Relaxed structures from a DFT study of F on C's site at the Si core of the Frank partial of vacancy type in SiC (P63mc)

They can include metastable forms and reference structures, such as a clean host or a free molecule. Learned potentials proposed many of the starting structures, and made any amorphous part.

The defect in the perfect supercell (C383FSi384, charge +2, net moment 1 μB), relaxed in r2SCAN:
768
Lattice="15.992 -20.1532 0 15.992 20.1532 0 0 0 12.3107" pbc="T T T"
Si 18.024 -17.521 0.041
C 17.792 -15.707 0.012
Si 15.998 -15.119 0.012
C 10.662 -13.226 0.001
C 15.993 -13.241 0.003
C 21.325 -13.224 0.004
Si 14.214 -12.591 0.002
Si 19.555 -12.584 0.004
C 8.885 -10.701 0
C 14.217 -10.703 0.002
C 19.547 -10.697 0.003
Si 10.66 -10.074 0
Si 15.992 -10.072 0.002
Si 21.326 -10.072 0.002
C 10.662 -8.188 0
C 15.992 -8.188 0.002
C 21.323 -8.187 0.001
Si 7.108 -7.559 0
Si 12.438 -7.556 0.001
Si 17.769 -7.554 0.002
Si 23.1 -7.557 0
C 7.108 -5.663 0
C 12.438 -5.663 0.001
C 17.768 -5.662 0.001
C 23.099 -5.663 -0.001
Si 5.334 -5.044 -0.001
Si 10.662 -5.039 0.001
Si 15.992 -5.037 0.001
Si 21.321 -5.038 0
C 5.331 -3.151 0
C 10.661 -3.15 0.001
C 15.992 -3.15 0.001
C 21.322 -3.15 -0.001
Si 8.887 -2.52 0.001
Si 14.215 -2.519 0.001
Si 19.544 -2.519 0
C 3.554 -0.626 -0.001
C 8.885 -0.624 0.002
C 14.215 -0.625 0.001
C 19.545 -0.624 0
Si 5.342 -0.004 0.002
Si 10.665 -0.001 0.002
Si 15.992 -0.001 0.001
Si 21.32 -0.001 -0.001
C 5.334 1.889 0.006
C 10.663 1.888 0.002
C 15.992 1.888 0.001
C 21.322 1.888 -0.001
Si 7.122 2.522 0.003
Si 12.442 2.519 0.001
Si 17.768 2.519 0
Si 23.095 2.52 -0.001
C 7.11 4.415 0.003
C 12.44 4.413 0.001
C 17.769 4.413 0
C 23.099 4.414 0
C 28.431 4.416 0.004
Si 5.343 5.047 0.005
Si 10.666 5.038 0.002
Si 15.992 5.037 0
Si 21.32 5.038 0
Si 26.641 5.043 0.001
C 10.663 6.926 0.002
C 15.993 6.926 0
C 21.323 6.926 0
Si 8.889 7.559 0.002
Si 14.216 7.555 0
Si 19.545 7.556 0
Si 24.872 7.56 0
C 8.885 9.452 0.001
C 14.216 9.451 0
C 19.546 9.452 0
Si 10.663 10.074 0.001
Si 15.993 10.071 -0.001
Si 21.323 10.074 0
C 10.661 11.963 -0.001
C 21.323 11.964 0
Si 17.77 12.589 -0.001
Si 13.301 -15.088 1.545
C 13.325 -13.217 1.542
C 18.662 -13.214 1.547
Si 11.542 -12.586 1.541
Si 16.884 -12.587 1.544
C 11.549 -10.698 1.54
C 16.88 -10.7 1.54
C 22.212 -10.699 1.541
Si 7.995 -10.076 1.539
Si 13.325 -10.073 1.54
Si 18.659 -10.071 1.542
C 7.996 -8.188 1.539
C 13.327 -8.188 1.54
C 18.657 -8.187 1.541
C 23.988 -8.188 1.539
Si 9.773 -7.557 1.54
Si 15.103 -7.554 1.54
Si 20.435 -7.555 1.54
Si 25.764 -7.56 1.538
C 9.773 -5.663 1.54
C 15.103 -5.662 1.54
C 20.434 -5.662 1.539
C 25.764 -5.664 1.537
Si 7.998 -5.04 1.539
Si 13.327 -5.038 1.54
Si 18.657 -5.037 1.539
Si 23.985 -5.04 1.538
C 7.996 -3.15 1.539
C 13.326 -3.15 1.54
C 23.987 -3.15 1.537
C 29.312 -3.16 1.54
C 2.665 -3.147 1.537
C 18.657 -3.15 1.539
Si 6.223 -2.522 1.54
Si 11.551 -2.519 1.54
Si 16.88 -2.519 1.539
Si 22.208 -2.52 1.538
Si 27.533 -2.526 1.537
C 0.879 -0.6 1.519
C 6.219 -0.624 1.54
C 11.55 -0.625 1.54
C 16.88 -0.624 1.539
C 22.211 -0.625 1.538
C 27.545 -0.624 1.535
Si 2.681 -0.008 1.534
Si 8.002 -0.001 1.541
Si 13.328 -0.001 1.54
Si 18.656 -0.001 1.539
Si 23.983 -0.002 1.537
Si 29.314 -0.016 1.544
C 7.999 1.888 1.543
C 13.327 1.888 1.54
C 18.657 1.888 1.539
C 23.988 1.888 1.537
C 29.333 1.884 1.528
Si 9.78 2.52 1.541
Si 15.105 2.519 1.539
Si 20.432 2.519 1.538
Si 25.757 2.521 1.536
C 4.451 4.419 1.548
C 9.775 4.414 1.541
C 15.104 4.413 1.539
C 20.434 4.414 1.538
C 25.765 4.414 1.539
Si 8.004 5.041 1.543
Si 13.329 5.037 1.54
Si 18.656 5.037 1.539
Si 23.982 5.04 1.539
C 7.998 6.927 1.542
C 13.328 6.926 1.54
C 18.658 6.926 1.539
C 23.988 6.927 1.539
Si 6.226 7.563 1.543
Si 11.552 7.557 1.54
Si 16.881 7.555 1.539
Si 22.209 7.558 1.539
C 11.55 9.451 1.539
C 16.881 9.452 1.538
C 22.212 9.452 1.539
Si 7.999 10.077 1.54
Si 13.328 10.072 1.539
Si 18.658 10.073 1.538
C 13.326 11.963 1.538
C 18.658 11.964 1.538
Si 15.103 12.588 1.537
Si 20.435 12.593 1.538
C 15.102 14.489 1.536
C 20.434 14.491 1.538
Si 13.321 15.099 1.539
Si 18.659 15.105 1.538
Si 16.884 17.608 1.54
C 15.1 -15.706 1.565
Si 18.682 -15.083 1.57
C 2.688 1.885 1.573
Si 4.488 2.53 1.559
Si 15.011 -17.522 1.771
C 16.01 -18.269 3.108
Si 17.786 -17.616 3.104
C 17.773 -15.73 3.087
Si 16.007 -15.082 3.11
C 10.661 -13.225 3.079
C 15.995 -13.214 3.086
C 21.326 -13.223 3.083
Si 14.213 -12.584 3.084
Si 19.555 -12.582 3.088
C 8.885 -10.7 3.078
C 14.215 -10.698 3.08
C 19.547 -10.695 3.082
Si 10.659 -10.073 3.079
Si 15.992 -10.071 3.081
Si 21.326 -10.072 3.081
C 10.662 -8.188 3.079
C 15.992 -8.187 3.079
C 21.323 -8.186 3.079
Si 7.108 -7.558 3.078
Si 12.438 -7.555 3.079
Si 17.769 -7.554 3.079
Si 23.1 -7.557 3.078
C 7.107 -5.662 3.078
C 12.438 -5.663 3.079
C 17.769 -5.662 3.078
C 23.099 -5.662 3.077
Si 5.333 -5.042 3.078
Si 10.662 -5.039 3.079
Si 15.992 -5.037 3.079
Si 21.321 -5.038 3.078
Si 26.65 -5.044 3.076
C 10.661 -3.15 3.079
C 15.992 -3.15 3.078
C 21.322 -3.15 3.077
C 26.651 -3.151 3.075
C 5.33 -3.149 3.077
Si 3.558 -2.524 3.08
Si 8.887 -2.52 3.079
Si 14.215 -2.519 3.079
Si 19.544 -2.519 3.078
Si 24.871 -2.522 3.076
C 3.549 -0.623 3.075
C 8.884 -0.625 3.08
C 14.215 -0.625 3.079
C 19.545 -0.624 3.077
C 24.876 -0.625 3.075
C 30.207 -0.626 3.073
Si 5.338 -0.004 3.08
Si 10.665 -0.001 3.079
Si 15.992 -0.001 3.078
Si 21.32 -0.001 3.077
Si 26.647 -0.005 3.076
Si 31.973 -0.009 3.082
C 5.343 1.887 3.092
C 10.663 1.888 3.08
C 15.992 1.888 3.078
C 21.322 1.888 3.076
C 26.652 1.886 3.073
Si 7.124 2.522 3.085
Si 12.442 2.519 3.079
Si 17.768 2.519 3.078
Si 23.095 2.52 3.076
Si 28.412 2.526 3.092
C 7.113 4.415 3.083
C 12.44 4.414 3.079
C 17.769 4.413 3.078
C 23.099 4.414 3.077
C 28.429 4.416 3.08
Si 5.345 5.047 3.089
Si 10.666 5.038 3.08
Si 15.992 5.037 3.078
Si 21.32 5.038 3.077
Si 26.643 5.044 3.08
C 10.663 6.926 3.079
C 15.993 6.926 3.078
C 21.323 6.926 3.078
Si 8.889 7.559 3.08
Si 14.216 7.555 3.078
Si 19.545 7.556 3.078
Si 24.872 7.56 3.079
C 8.885 9.452 3.079
C 14.216 9.451 3.078
C 19.546 9.452 3.077
Si 10.663 10.074 3.078
Si 15.993 10.072 3.077
Si 21.323 10.075 3.077
C 10.661 11.963 3.077
C 15.992 11.964 3.076
C 21.323 11.965 3.077
Si 12.437 12.589 3.077
Si 17.77 12.591 3.077
C 12.436 14.486 3.077
C 17.769 14.49 3.076
Si 15.992 15.104 3.075
C 15.991 17.005 3.073
Si 14.21 17.623 3.076
Si 15.096 -17.624 4.649
C 15.106 -15.735 4.627
Si 13.323 -15.105 4.622
Si 18.67 -15.104 4.631
C 13.327 -13.224 4.619
C 18.66 -13.222 4.623
Si 11.546 -12.59 4.618
Si 16.887 -12.582 4.626
C 11.55 -10.7 4.617
C 16.882 -10.696 4.621
C 22.212 -10.699 4.619
Si 7.995 -10.076 4.617
Si 13.325 -10.072 4.619
Si 18.66 -10.069 4.621
C 7.996 -8.188 4.617
C 13.327 -8.187 4.618
C 18.658 -8.185 4.619
C 23.988 -8.188 4.617
Si 9.773 -7.556 4.617
Si 15.104 -7.555 4.618
Si 20.435 -7.554 4.618
Si 25.764 -7.56 4.616
C 9.773 -5.663 4.617
C 15.104 -5.662 4.618
C 20.434 -5.662 4.617
C 25.764 -5.664 4.615
Si 7.997 -5.04 4.617
Si 13.327 -5.038 4.618
Si 18.657 -5.037 4.617
Si 23.985 -5.04 4.615
C 2.666 -3.15 4.614
C 7.996 -3.15 4.617
C 13.326 -3.15 4.617
C 23.987 -3.151 4.615
C 29.317 -3.152 4.612
C 18.657 -3.15 4.617
Si 6.223 -2.522 4.618
Si 11.551 -2.519 4.617
Si 16.88 -2.518 4.617
Si 22.208 -2.52 4.616
Si 27.537 -2.524 4.614
C 0.89 -0.624 4.605
C 6.218 -0.625 4.618
C 11.55 -0.625 4.618
C 16.88 -0.624 4.617
C 22.21 -0.625 4.615
C 27.541 -0.625 4.613
Si 2.669 -0.001 4.618
Si 8.001 -0.002 4.619
Si 13.328 -0.001 4.618
Si 18.656 -0.001 4.616
Si 23.983 -0.002 4.614
Si 29.311 -0.006 4.616
C 2.671 1.891 4.627
C 8 1.887 4.623
C 13.327 1.888 4.618
C 18.657 1.888 4.616
C 23.987 1.887 4.614
C 29.32 1.888 4.615
Si 4.454 2.524 4.628
Si 9.78 2.519 4.62
Si 15.105 2.519 4.617
Si 20.431 2.519 4.615
Si 25.756 2.521 4.616
C 4.447 4.417 4.623
C 9.776 4.414 4.619
C 15.104 4.413 4.617
C 20.434 4.414 4.616
C 25.764 4.414 4.617
Si 8.004 5.041 4.621
Si 13.329 5.037 4.617
Si 18.656 5.037 4.616
Si 23.982 5.04 4.616
C 7.998 6.927 4.62
C 13.328 6.926 4.617
C 18.658 6.926 4.616
C 23.988 6.926 4.617
Si 6.226 7.563 4.622
Si 11.552 7.556 4.618
Si 16.881 7.555 4.616
Si 22.209 7.558 4.617
C 11.55 9.451 4.617
C 16.881 9.451 4.616
C 22.212 9.452 4.616
Si 7.998 10.077 4.618
Si 13.328 10.072 4.616
Si 18.658 10.073 4.616
C 13.327 11.963 4.615
C 18.658 11.964 4.615
Si 15.103 12.59 4.614
Si 20.435 12.593 4.616
C 15.103 14.49 4.612
C 20.434 14.49 4.616
Si 13.324 15.107 4.614
Si 18.66 15.109 4.616
Si 16.884 17.627 4.614
C 30.207 -0.627 6.149
C 15.991 17 6.148
Si 15.99 20.143 6.147
C 15.999 -18.27 6.156
Si 17.777 -17.629 6.164
C 17.771 -15.737 6.162
Si 15.998 -15.104 6.164
C 10.661 -13.226 6.156
C 15.993 -13.223 6.161
C 21.325 -13.225 6.16
Si 14.214 -12.589 6.158
Si 19.552 -12.588 6.161
C 8.885 -10.701 6.156
C 14.216 -10.7 6.157
C 19.547 -10.698 6.159
Si 10.66 -10.075 6.156
Si 15.992 -10.071 6.159
Si 21.326 -10.073 6.158
C 10.662 -8.188 6.156
C 15.992 -8.187 6.158
C 21.323 -8.187 6.157
Si 7.108 -7.558 6.155
Si 12.438 -7.555 6.157
Si 17.769 -7.553 6.157
Si 23.1 -7.557 6.156
C 7.108 -5.663 6.156
C 12.438 -5.663 6.156
C 17.768 -5.662 6.156
C 23.099 -5.663 6.154
Si 5.333 -5.042 6.155
Si 10.662 -5.039 6.156
Si 15.992 -5.037 6.156
Si 21.321 -5.038 6.155
Si 26.65 -5.044 6.153
C 5.331 -3.15 6.155
C 10.662 -3.15 6.156
C 15.992 -3.15 6.156
C 21.321 -3.15 6.154
C 26.651 -3.152 6.152
Si 3.558 -2.523 6.154
Si 8.887 -2.52 6.156
Si 14.215 -2.519 6.156
Si 19.544 -2.519 6.155
Si 24.871 -2.522 6.153
C 3.553 -0.624 6.155
C 8.884 -0.625 6.157
C 14.215 -0.625 6.156
C 19.545 -0.625 6.155
C 24.874 -0.626 6.153
Si 5.335 -0.002 6.157
Si 10.664 -0.001 6.157
Si 15.992 -0.001 6.156
Si 21.319 -0.001 6.154
Si 26.645 -0.004 6.151
C 5.333 1.888 6.162
C 10.663 1.887 6.158
C 15.992 1.888 6.156
C 21.321 1.888 6.154
C 26.649 1.887 6.152
Si 7.115 2.521 6.16
Si 12.442 2.519 6.157
Si 17.768 2.519 6.155
Si 23.093 2.52 6.153
Si 28.417 2.521 6.152
C 7.111 4.414 6.159
C 12.44 4.413 6.157
C 17.77 4.414 6.155
C 23.099 4.414 6.155
C 28.43 4.414 6.156
Si 5.34 5.043 6.161
Si 10.666 5.038 6.157
Si 15.993 5.037 6.156
Si 21.32 5.038 6.155
Si 26.647 5.042 6.156
C 10.663 6.926 6.157
C 15.993 6.926 6.155
C 21.323 6.926 6.155
Si 8.889 7.559 6.158
Si 14.216 7.555 6.156
Si 19.545 7.556 6.155
Si 24.873 7.56 6.156
C 8.885 9.453 6.157
C 14.216 9.451 6.155
C 19.546 9.452 6.155
Si 10.663 10.074 6.156
Si 15.993 10.072 6.154
Si 21.323 10.075 6.155
C 10.661 11.964 6.154
C 15.992 11.963 6.153
C 21.323 11.964 6.155
Si 12.437 12.591 6.154
Si 17.769 12.591 6.154
C 12.437 14.488 6.152
C 17.769 14.489 6.153
Si 15.992 15.105 6.151
Si 14.213 17.626 6.15
Si 15.093 -17.631 7.665
C 15.104 -15.741 7.699
Si 13.322 -15.109 7.693
Si 18.668 -15.107 7.695
C 13.327 -13.227 7.696
C 18.659 -13.225 7.699
Si 11.546 -12.592 7.695
Si 16.884 -12.59 7.698
C 11.55 -10.701 7.695
C 16.881 -10.701 7.699
C 22.212 -10.699 7.697
Si 7.995 -10.077 7.694
Si 13.325 -10.074 7.696
Si 18.659 -10.071 7.697
C 7.996 -8.189 7.694
C 13.327 -8.189 7.696
C 18.657 -8.187 7.696
C 23.988 -8.188 7.694
Si 9.773 -7.557 7.695
Si 15.103 -7.555 7.696
Si 20.434 -7.555 7.695
Si 25.764 -7.56 7.693
C 9.773 -5.663 7.695
C 15.103 -5.662 7.695
C 20.434 -5.662 7.694
C 25.763 -5.664 7.691
Si 7.998 -5.04 7.694
Si 13.327 -5.038 7.695
Si 18.656 -5.037 7.695
Si 23.985 -5.041 7.693
C 2.666 -3.152 7.692
C 7.997 -3.151 7.695
C 13.327 -3.15 7.695
C 23.986 -3.151 7.692
C 29.316 -3.155 7.687
C 18.657 -3.15 7.694
Si 6.223 -2.522 7.693
Si 11.551 -2.519 7.695
Si 16.88 -2.519 7.695
Si 22.207 -2.52 7.693
Si 27.536 -2.526 7.689
C 0.89 -0.631 7.683
C 6.218 -0.625 7.696
C 11.55 -0.625 7.696
C 16.88 -0.624 7.695
C 22.209 -0.625 7.693
C 27.538 -0.627 7.689
Si 2.669 -0.004 7.693
Si 8 -0.002 7.696
Si 13.328 -0.001 7.695
Si 18.656 -0.001 7.694
Si 23.981 -0.002 7.691
Si 29.308 -0.008 7.682
C 2.665 1.888 7.705
C 7.997 1.887 7.698
C 13.328 1.888 7.696
C 18.657 1.888 7.694
C 23.983 1.887 7.691
C 29.314 1.885 7.687
Si 4.449 2.522 7.697
Si 9.778 2.519 7.697
Si 15.105 2.519 7.695
Si 20.432 2.519 7.693
Si 25.75 2.52 7.687
C 4.445 4.415 7.699
C 9.775 4.414 7.696
C 15.104 4.413 7.695
C 20.434 4.414 7.694
C 25.764 4.413 7.693
Si 8.003 5.04 7.697
Si 13.329 5.037 7.695
Si 18.656 5.037 7.694
Si 23.983 5.039 7.694
C 7.998 6.927 7.697
C 13.328 6.926 7.695
C 18.658 6.926 7.694
C 23.988 6.926 7.694
Si 6.226 7.562 7.697
Si 11.552 7.556 7.695
Si 16.881 7.555 7.694
Si 22.209 7.558 7.694
C 11.55 9.451 7.695
C 16.881 9.451 7.693
C 22.212 9.452 7.694
Si 7.998 10.077 7.696
Si 13.327 10.072 7.693
Si 18.658 10.072 7.693
C 13.326 11.962 7.692
C 18.658 11.963 7.693
Si 15.103 12.588 7.691
Si 20.435 12.592 7.693
C 15.102 14.486 7.688
C 20.435 14.489 7.694
Si 13.324 15.105 7.689
Si 18.66 15.107 7.692
Si 16.884 17.621 7.683
C 15.992 -18.279 9.206
Si 17.772 -17.622 9.23
C 17.773 -15.736 9.24
Si 16.003 -15.109 9.228
C 10.662 -13.227 9.234
C 15.991 -13.232 9.241
C 21.325 -13.225 9.236
Si 14.213 -12.592 9.233
Si 19.554 -12.585 9.233
C 8.885 -10.701 9.233
C 14.216 -10.703 9.235
C 19.547 -10.697 9.235
Si 10.66 -10.076 9.234
Si 15.992 -10.073 9.236
Si 21.326 -10.073 9.235
C 10.662 -8.189 9.234
C 15.992 -8.189 9.235
C 21.323 -8.187 9.234
Si 7.108 -7.559 9.233
Si 12.438 -7.556 9.234
Si 17.769 -7.555 9.235
Si 23.1 -7.557 9.233
C 7.108 -5.663 9.233
C 12.438 -5.663 9.234
C 17.768 -5.662 9.234
C 23.099 -5.663 9.232
Si 5.334 -5.043 9.232
Si 10.662 -5.039 9.234
Si 15.992 -5.037 9.234
Si 21.321 -5.039 9.233
Si 26.649 -5.045 9.229
C 5.332 -3.151 9.232
C 10.662 -3.151 9.234
C 15.992 -3.15 9.234
C 21.322 -3.15 9.232
C 26.649 -3.154 9.228
Si 3.56 -2.527 9.228
Si 8.887 -2.52 9.234
Si 14.215 -2.519 9.234
Si 19.544 -2.519 9.233
Si 24.869 -2.523 9.23
C 3.551 -0.624 9.235
C 8.885 -0.625 9.235
C 14.215 -0.625 9.234
C 19.545 -0.625 9.233
C 24.872 -0.627 9.23
C 30.203 -0.634 9.223
Si 5.337 -0.005 9.234
Si 10.665 -0.001 9.234
Si 15.992 -0.001 9.234
Si 21.319 -0.001 9.232
Si 26.64 -0.007 9.225
C 5.331 1.886 9.236
C 10.663 1.888 9.235
C 15.992 1.888 9.234
C 21.322 1.888 9.233
C 26.639 1.884 9.227
Si 7.118 2.521 9.236
Si 12.442 2.519 9.234
Si 17.768 2.519 9.233
Si 23.094 2.519 9.232
Si 28.394 2.521 9.206
C 7.111 4.414 9.236
C 12.44 4.413 9.234
C 17.77 4.414 9.233
C 23.099 4.413 9.233
C 28.429 4.411 9.234
Si 5.342 5.044 9.233
Si 10.665 5.038 9.235
Si 15.993 5.037 9.233
Si 21.32 5.038 9.233
Si 26.644 5.042 9.232
C 10.663 6.926 9.235
C 15.993 6.926 9.233
C 21.323 6.926 9.233
Si 8.889 7.559 9.235
Si 14.216 7.555 9.233
Si 19.545 7.556 9.233
Si 24.873 7.559 9.233
C 8.885 9.452 9.234
C 14.216 9.451 9.233
C 19.546 9.452 9.232
Si 10.662 10.074 9.233
Si 15.992 10.071 9.232
Si 21.323 10.074 9.232
C 10.661 11.963 9.232
C 15.992 11.963 9.231
C 21.323 11.964 9.232
Si 12.437 12.589 9.23
Si 17.77 12.588 9.231
C 12.435 14.485 9.227
C 17.769 14.487 9.23
Si 15.991 15.096 9.225
C 15.989 16.991 9.219
Si 14.21 17.616 9.223
Si 15.983 20.127 9.203
Si 14.984 -17.61 10.572
C 0.895 -0.655 10.74
Si 29.295 -0.026 10.747
Si 16.892 17.586 10.744
C 15.11 -15.779 10.787
Si 13.31 -15.11 10.776
Si 18.678 -15.088 10.758
C 13.331 -13.233 10.774
C 18.661 -13.217 10.774
Si 11.546 -12.594 10.773
Si 16.883 -12.59 10.775
C 11.552 -10.703 10.773
C 16.88 -10.702 10.775
C 22.212 -10.699 10.774
Si 7.995 -10.077 10.772
Si 13.326 -10.074 10.773
Si 18.659 -10.072 10.774
C 7.996 -8.189 10.772
C 13.327 -8.189 10.773
C 18.657 -8.188 10.774
C 23.988 -8.188 10.772
Si 9.773 -7.557 10.772
Si 15.103 -7.555 10.773
Si 20.435 -7.555 10.773
Si 25.764 -7.56 10.771
C 9.773 -5.663 10.773
C 15.103 -5.663 10.773
C 20.434 -5.662 10.772
C 25.764 -5.664 10.77
Si 7.998 -5.04 10.772
Si 13.327 -5.038 10.773
Si 18.656 -5.037 10.772
Si 23.985 -5.041 10.771
C 2.672 -3.16 10.768
C 7.996 -3.151 10.773
C 13.327 -3.15 10.773
C 18.657 -3.15 10.772
C 23.987 -3.151 10.77
C 29.31 -3.162 10.761
Si 6.224 -2.522 10.771
Si 11.551 -2.519 10.773
Si 16.88 -2.519 10.772
Si 22.207 -2.52 10.771
Si 27.529 -2.531 10.766
C 6.219 -0.625 10.773
C 11.55 -0.625 10.773
C 16.88 -0.625 10.772
C 22.21 -0.625 10.771
C 27.533 -0.631 10.765
Si 2.676 -0.016 10.775
Si 8.002 -0.002 10.773
Si 13.328 -0.001 10.773
Si 18.656 -0.001 10.772
Si 23.983 -0.002 10.77
C 2.652 1.884 10.783
C 7.998 1.888 10.774
C 13.328 1.888 10.773
C 18.657 1.888 10.772
C 23.987 1.887 10.771
C 29.291 1.874 10.755
Si 4.471 2.527 10.772
Si 9.78 2.52 10.774
Si 15.105 2.519 10.772
Si 20.432 2.519 10.771
Si 25.756 2.52 10.77
C 4.447 4.416 10.776
C 9.775 4.414 10.774
C 15.104 4.413 10.772
C 20.434 4.414 10.771
C 25.765 4.413 10.772
Si 8.003 5.041 10.774
Si 13.329 5.037 10.773
Si 18.656 5.037 10.772
Si 23.982 5.039 10.771
C 7.998 6.927 10.774
C 13.328 6.926 10.773
C 18.658 6.926 10.772
C 23.988 6.926 10.772
Si 6.225 7.562 10.774
Si 11.552 7.556 10.773
Si 16.881 7.555 10.772
Si 22.209 7.558 10.772
C 11.55 9.451 10.772
C 16.881 9.451 10.771
C 22.212 9.452 10.772
Si 7.999 10.077 10.773
Si 13.327 10.072 10.771
Si 18.658 10.072 10.771
C 13.326 11.963 10.77
C 18.658 11.964 10.771
Si 15.103 12.587 10.77
Si 20.436 12.59 10.771
C 15.102 14.487 10.768
C 20.437 14.487 10.771
Si 13.321 15.097 10.765
Si 18.663 15.099 10.768
F 15.776 -18.575 11.931
Si 26.649 -5.045 12.309
C 26.651 -3.152 12.308
Si 3.56 -2.529 12.308
Si 24.871 -2.522 12.309
C 30.178 -0.654 12.298
C 24.877 -0.625 12.309
Si 26.646 -0.004 12.308
C 26.658 1.887 12.309
Si 28.419 2.531 12.306
C 15.992 11.963 12.309
Si 12.437 12.589 12.309
C 12.436 14.486 12.308
C 17.769 14.489 12.309
Si 15.991 15.097 12.307
C 15.988 17.006 12.301
Si 14.186 17.587 12.304
Si 15.967 19.863 12.265
